First-principles data

Within DFT-PBEsol, Y3Ru2Ni [P4/mmm] (-1% biaxial strain in the (110) plane) (remark: without LO-TO splitting) is found to have a highest zone-center phonon frequency of 229 cm⁻¹.
ZnPd2In [P4/mmm] was studied in rMS-RPBEl, where its formation energy equals -0.51 eV per atom.
Within DFT-r2SCAN, Bi2InAu3 [I4/mmm, no. 139] is found to have a density of 12.55 g/cm³, a mean distance to the nearest neighbour of 2.866 Å, a lattice constant a of 4.121 Å, a lattice constant c of 17.52 Å and a mean distance from the In site to its 6 nearest neighbours of 2.895 Å.
Within DFT-PBEsol, Ag4LiF5 [I4/m, no. 87] is found to have a lowest optical phonon at the zone centre (negative if imaginary) of -98.24 cm⁻¹.